{"compound": "Ge", "space_group": "Fd-3m", "system": "Pt on Ge's site at the 90° Shockley partial, Burgers vector 1/6⟨112⟩, line along ⟨110⟩, glide plane (111), core structure: glide set, with the single-period reconstruction, one defect per 16.1 Å of line", "method": "r2SCAN", "remark": "not checked against measurements", "transition level above the bulk valence band (+1/0, in the bulk) [eV]": 0.05, "transition level above the bulk valence band (0/-1, in the bulk) [eV]": 0.33}
{"compound": "Si", "space_group": "Fd-3m, #227", "system": "Se_Si at the 90° Shockley partial, Burgers vector 1/6⟨112⟩, line along ⟨110⟩, glide plane (111), core structure: glide set, with the double-period reconstruction, one defect per 15.4 Å of line", "method": "r2SCAN", "remark": "not checked against measurements", "transition level above the bulk valence band (+1/0, at the core) [eV]": 0.21, "transition level above the bulk valence band (+2/+1, in the bulk) [eV]": 0.23, "transition level above the bulk valence band (+1/0, in the bulk) [eV]": 0.58}
{"compound": "GaAs", "space_group": "F-43m, #216", "system": "beryllium interstitial at the As-core 30-degree Shockley partial, Burgers vector 1/6⟨112⟩, line along ⟨110⟩, glide plane (111), core structure: glide set, with its core atoms paired along the line, one defect per 16.0 Å of line", "method": "r2SCAN", "remark": "not checked against measurements", "transition level above the bulk valence band (+2/0, in the bulk) [eV]": 0.55}
{"compound": "SiC", "space_group": "F-43m, #216", "system": "Al_i at the Si core of the Lomer edge dislocation, Burgers vector 1/2⟨110⟩, line along ⟨110⟩, glide plane (001), core structure: 5/7 ring, one defect per 12.3 Å of line", "method": "r2SCAN", "remark": "not checked against measurements; the crystal between the cell's cores is strongly sheared", "transition level above the bulk valence band (+3/+2, at the core) [eV]": 0.71, "transition level above the bulk valence band (+2/+1, at the core) [eV]": 0.82, "transition level above the bulk valence band (+1/0, at the core) [eV]": 1.25}